Calculated properties

* LaTbS3 in Pnma: r2SCAN electron m* (∥ b) 0.44 m_e, electron mass parallel to the c-axis 0.48 m_e, conduction-band effective mass along a 0.50 m_e
* Pd3B in P6322: r2SCAN Pd-4d N(E_F) per eV per Pd atom 0.25, B-2p N(E_F) per eV per B atom 0.22
* Ba2AlBiAs in P2_1/m: r²SCAN+rVV10 aluminum electric field gradient (V_zz) -2.29 ×10²¹ V/m², quadrupole asymmetry parameter for aluminum 0.05, Al quadrupolar coupling constant C_Q (absolute value) 8.13 MHz, highest pure quadrupole resonance frequency of aluminum 2.44 MHz, bismuth electric field gradient (V_zz) 34.9 ×10²¹ V/m², quadrupole asymmetry parameter for bismuth 0.51
* TiWMn2 in P4/mmm: r2SCAN density of states at the Fermi level 0.24 per eV per atom
* La3Rh7Pd2 in R-3m: r2SCAN average Bader volume of La 19.8 Å³, average Bader volume of Rh 18.0 Å³, average Bader volume of Pd 17.0 Å³
* KCaSiO3(OH) in P2_1: r2SCAN mean net atomic charge of K from Bader analysis 0.83 e, mean net atomic charge of Ca from Bader analysis 1.65 e, mean net atomic charge of H from Bader analysis 0.62 e, mean net atomic charge of Si from Bader analysis 3.29 e, mean net atomic charge of O from Bader analysis -1.60 e
* Pu3AsO3 in R-3: r2SCAN Pu spin moment magnitude (with SOC) 4.11 Bohr magnetons, As spin moment magnitude (with SOC) 0.16 Bohr magnetons, total spin moment (SOC included) 14.56 μB per formula unit
* LaRhAuSn2 in P4/nmm: r2SCAN atomic volume 23.0 Å³/atom
* LaMgZnGe2 in I-4m2: r2SCAN formation enthalpy -0.58 eV per atom
* BaLaCuSe2S in Cmcm: r²SCAN + spin-orbit coupling spin-orbit split-off energy 0.086 eV, energy separation of the spin-split valence bands 0.00 meV, coefficient α of the SOC-induced valence-band spin splitting 0.00 eV Å, conduction-electron spin splitting 0.00 meV, spin-splitting coefficient α for conduction electrons 0.00 eV Å
* V4RuRh3 in Pmc2_1, ruthenium-99 Mössbauer spectra: r2SCAN Ru IS vs. Ru metal 0.09 mm/s, nuclear quadrupole coupling constant of ruthenium 0.15 mm/s, ruthenium electric field gradient (V_zz) 1.90 ×10²¹ V/m², quadrupole asymmetry parameter for ruthenium 0.67
* La8C3N in P6_3mc: r2SCAN La-5d N(E_F) per eV per La atom 0.57, La-4f N(E_F) per eV per La atom 0.047, C-2p N(E_F) per eV per C atom 0.086, N-2p N(E_F) per eV per N atom 0.039
* HfZr4N5 in I4/m: r2SCAN bare Drude plasma energy 7.96 eV, smallest principal Drude plasma energy ħω_p 7.63 eV, lowest volume plasmon energy E_p 3.29 eV, width of the transparent region above the plasmon frequency 0.21 eV, −ε′/ε″ (633 nm) 9.5, solar absorptance at zero transmittance 10 %
* CoNi4Pt3 in C2/m: r2SCAN atomic volume 12.8 Å³/atom
* Sr3Mo2N6 in Imm2: r2SCAN m_h* (∥ c) 0.96 m_e, m_h* (∥ a) 2.0 m_e, hole effective mass along the b axis 37 m_e
* PdIrSe6 in P-1: r²SCAN+rVV10 theoretical energy band gap 0.19 eV
* AuSb2As in R-3m: r2SCAN minimum gold–antimony bond distance d_min 2.84 Å, minimum antimony–arsenic bond distance d_min 2.90 Å
* Cu2NpCl6 in P2_1/c: r²SCAN+rVV10 magnetization 0.16 T
* PuGeF6 in R-3m: r²SCAN+U maximum spin moment within an atomic sphere 3.56 Bohr magnetons
* Ca2MoNi3P4 in P-4m2: r2SCAN atomic volume 15.0 Å³/atom
* Y4HfPd15 in P4/mmm: r2SCAN occupation n_4d per Y atom 2.0, centre of gravity of the occupied Y 4d states with respect to the Fermi energy -2.79 eV, occupation n_5d per Hf atom 2.7, centre of gravity of the occupied Hf 5d states with respect to the Fermi energy -3.19 eV, occupation n_4d per Pd atom 9.3, centre of gravity of the occupied Pd 4d states with respect to the Fermi energy -2.70 eV
* InV4Se8 in F-43m: r2SCAN net magnetization 0.54 μB per atom
* CaMgBr4 in P2/m: r²SCAN + spin-orbit coupling energy separation of the spin-split valence bands 0.00 meV, coefficient α of the SOC-induced valence-band spin splitting 0.00 eV Å, conduction-electron spin splitting 0.00 meV, spin-splitting coefficient α for conduction electrons 0.00 eV Å
* NbVSe4 in P2/m: r²SCAN+rVV10 net magnetization 0.00 μB per atom